## Ni3CuAl3 (space group R3m, #160), (11-20)-oriented surface, t_film = 4.0 Å
PET-OMat-S (machine-learned potential) results
surface energy: 1.50 J/m^2